Compound, System, Functional, Remark, Result
clean (0001) facet of Ru, "reaction [C2H3O2]* + MoO2Cl2 → Cl* + [C2H3O2]MoO2Cl* at a full inhibitor layer of acetic acid (bound by AcOH → C2H3O2* + ½ H2; 7.6 per nm²), less one molecule per cell,, 1.57 nm² periodic slab model", r2SCAN+rVV10, not checked against measurements; the top may be a constrained point on the way into the layer, ETS − E(separated reactants) -0.61 eV
amorphous In-Ga-Zn-O (In:Ga:Zn = 1:1:4), "Ga atom (bonded to 4 O; 2.38 Å from the defect) at an O vacancy (charge +2; the missing O was bonded to 2 In, 1 Ga and 1 Zn; nearest metals In at 1.9 Å, Zn at 2.0 Å, Ga at 2.4 Å, In at 2.6 Å and Zn at 3.2 Å)", r²SCAN, "not checked against measurements; a learned potential made the glass; without the cell's charged background, about 0.2 eV higher per unit of positive charge; with the core hole its sign may differ", initial-state gallium 1s core-electron binding energy minus its mean value in the film without defects 0.04 eV; initial-state gallium 1s core-electron binding energy minus that of the same atom without the defect -0.23 eV
interstitial H in the Rh(111) subsurface, "1.8 × 10¹⁴ H atoms/cm², most stable position in the 2.15–4.3 Å depth range", rev-vdW-DF2, -, vertical offset of H above the highest atoms of the clean substrate -3.31 angstrom; minimum H–Rh interatomic distance 1.90 angstrom; Bader charge on H -0.06 e
"monolayer of MoS2, then modified (S replaced by O: 0.7 per nm²)", "recoil ejection of O from the surface, O sitting 0.54 Å below the top atom, 3-fold coordinated to substrate Mo, kicked straight out along the normal, lateral cell area 1.40 nm², 0 K", HSE06 on r2SCAN geometries, not checked against measurements, energy to remove a neutral O atom to infinity without relaxation 6.64 eV